[r²SCAN] Ba3SrO4 (Amm2): heat of formation = -2.7 eV atom⁻¹
[GGA-PBEsol] MgZr8 (P6/mmm): heat of formation = 0.0 eV atom⁻¹
[rMS-RPBEl] Cu2Se3 (R-3m) (remark: doubtful: it includes the strain energy of another functional's geometry): heat of formation = 0.1 eV atom⁻¹
[r2SCAN+rVV10] InSb4Se7 (P-3m1): heat of formation = -0.3 eV atom⁻¹
[SevenNet-l3i5 (machine-learned potential)] monoclinic NbTe2 (remark: doubtful: it includes the strain energy of another functional's geometry): heat of formation = -0.5 eV atom⁻¹
[r2SCAN+rVV10] C6H8I2N2Ni (P2/c): heat of formation = -0.2 eV atom⁻¹
[PET-OMat-S (machine-learned potential)] CdHg5S2Te4 (P3m1): heat of formation = -0.2 eV atom⁻¹
[HSE] InAl3N3As (Cm): heat of formation = -0.6 eV atom⁻¹
[GGA-PBEsol] SrCaPb2Te4 (Imma): heat of formation = -1.0 eV atom⁻¹
[r2SCAN-L] HfZr3Sb2As2 (P3m1): heat of formation = -1.0 eV atom⁻¹
[GGA-PBEsol] Au4Mn2Li3 (C2/m): heat of formation = -0.2 eV atom⁻¹
[HSE] SnGe2STe2 (P-3m1) (remark: doubtful: it includes the strain energy of another functional's geometry): heat of formation = -0.1 eV atom⁻¹